First-principles data

## 4H-SiC in P63mc, Al on Si's site next to interstitial F, 4H polytype, charge -1, spin 1/2, on the hexagonal site of Si, about C1 symmetry, nucleus: C with 4 Si at 1.88 to 1.89 Å, 2.8 Å from the atom with the most spin
r2SCAN on HSE06 geometries results
remark: this charge is never the stable one; in a test radical the isotropic part was over 25% off the all-electron value
isotropic ¹³C hyperfine coupling a: 24.7 MHz
axial ¹³C hyperfine coupling b (A∥ = a + 2b): 6.79 MHz

## diamond (C), substitutional Hg impurity (HgC), charge 0, spin 1, about C2v symmetry, nucleus: C with 3 C at 1.49 to 1.50 Å and 1 Hg at 1.96 Å, with the most spin, mean of 2 alike
HSE06 hybrid DFT results
isotropic ¹³C hyperfine coupling a: 31.2 MHz
axial ¹³C hyperfine coupling b (A∥ = a + 2b): 26.2 MHz
net spin on the atom (in its Voronoi cell): 0.426 electrons
net s spin on the atom (in its PAW sphere): 0.018 electrons
net p spin on the atom (in its PAW sphere): 0.286 electrons

## monoclinic HfO<sub>2</sub>, substitutional C impurity at the O site next to a substitutional Lu impurity at the Hf site (CO–LuHf), charge +2, spin 1/2, on the O site with 3 Hf at a mean 2.08 Å, about C1 symmetry, nucleus: C with 2 O at 1.37 to 1.41 Å, 2 Hf at 2.30 to 2.50 Å and 1 Lu at 2.65 Å, part of the defect and with the most spin
r2SCAN on HSE06 geometries results
remark: in a test radical the isotropic part was over 25% off the all-electron value
isotropic ¹³C hyperfine coupling a: 130 MHz
axial ¹³C hyperfine coupling b (A∥ = a + 2b): 61.7 MHz